Calculated properties

formula; symmetry; system; method; calculated bandgap energy [eV]
Ca2S6SnZr; #14; +0.8% biaxial strain in the (001) plane; HSE06@PBE; 1.5